1. substrate-free Hf0.5Zr0.5O2 film 8 cation layers thick, cut parallel to the (100) plane of the tetragonal P42/nmc crystal, bare slab biaxially strained by +3%, Hf and Zr on alternating cation planes, indices based on a 3.6 × 3.6 × 5.2 Å unit cell: r2SCAN+rVV10 (remark: not checked against measurements; it may have no barrier to the lower form; only metastable) specific surface energy (mean of both faces, relative to the equally strained crystal) 1.96 J/m2, energy above the unstrained bulk P21/c phase 738.1 meV per cation, E_rel with respect to the lowest minimum located for this film 104 meV per cation, unsigned vacuum potential jump ΔV_vac between opposite faces 0.00 eV